Calculated properties

We ran r2SCAN on C54 TiSi2 with Zr substituted on Ti sites at the (113) twin boundary (most stable site, one solute atom per 0.72 nm², with a the shortest axis and c the longest) and found that its closest Zr-Si separation at the solute atom is 2.64 Å, its closest Zr-Ti separation at the solute atom is 3.28 Å, its Zr solute charge from Bader analysis is 1.37 e and its Zr solute Voronoi volume is 16.5 Å³.